DFT results

Compound; System; Method; Remark; Energy barrier to attain the tetragonal phase [meV per formula unit]
polar Pca2₁ HfO2 containing Eu on 12.5% of cation sites together with compensating O-site vacancies on 3.12% of O sites; zero external stress, single Hf28Eu4O62 SQS cell, concerted ferroelectric switching via tetragonal geometry; HSE06 on r²SCAN+rVV10 geometries; "not checked against measurements; the tetragonal structure is distorted; the reversed state isn't stable"; 41.6
polar Pca2₁ ZrO2 containing Ba on 6.25% of cation sites together with compensating O-site vacancies on 3.12% of O sites; (001) layer under equibiaxial strain of 0%, one Zr30Ba2O62 special quasi-random cell, domain-wall-free polarization reversal through the tetragonal phase; r²SCAN+rVV10; "not checked against measurements; the tetragonal structure is distorted; the reversed state isn't stable"; 39.9